Computed values

With TPSS, we obtain for CrCs2Br6 [Fm-3m, No. 225] (ε_[110] = +3%, uniaxial) an electronic density of states near the Fermi level (within about 0.2 eV) of 1.555 states/eV per atom, a spin polarisation near the Fermi level of 52.05 % and a largest local magnetic moment (spin contribution) of 2.652 μ_B.
With DFT (PBEsol), we obtain for In2Pd2Au [I4mm, No. 107] a cell volume per atom of 18.0 Å³/atom.
Calculations on Mo2TiWSe8 [Imm2, No. 44] with PET-MAD-S 1.6 (machine-learned potential) (remark: doubtful: it includes the strain energy of another functional's geometry) yield an E_form of -0.80 eV per atom.
With PET-OMat-S (machine-learned potential), we obtain for Ag5Y4Sr [P4/mmm, No. 123] a bulk modulus K of 54 GPa.
Calculations on NbAg3S2Se2 [Cmm2, No. 35] with MN12-L yield a directional harmonic mean hole mass ⟨1/mh*⟩⁻¹ of 0.619 m0.
Calculations on TiMg2SiN4 [Pmn21, No. 31] (+1.5% biaxial (001) strain at constant perpendicular cell length) with DD-RSH-CAM yield a computed Eg of 4.63 eV.
Calculations on Zn2Ni9Fe [P4/mmm, No. 123] with GAM yield a net magnetization of 0.60 μB/atom.
Calculations on zinc metasilicate ilmenite (ε_[0001] = +2.4%, uniaxial) with MACE-MPA-0+D3(BJ) (machine-learned potential) yield a strain energy Es of 4.117 meV atom⁻¹ and a uniaxial stress (tension positive) of 5.951 GPa.
With DFT (PBEsol), we obtain for ZrSi6C3Ge4 [Imm2, No. 44] an E_form of 0.20 eV per atom.
Calculations on SrGe2I6 [C2/m] (+1% biaxial strain in the (001) plane) with rev-vdW-DF2 (remark: doubtful) yield a directional harmonic mean hole mass ⟨1/mh*⟩⁻¹ of 0.861 m0.
With DFT-LDA, we obtain for RhNiSi3Ge [P21/m] (remark: doubtful: the average over energy may be far from the value at the Fermi level itself, and can even change the other way) an electronic density of states near the Fermi level (within about 0.4 eV) of 0.272 states/eV per atom.
With DFT (PBEsol), we obtain for NbHfSr2Se6 [P4/mmm, No. 123] a cell volume per atom of 26.4 Å³/atom.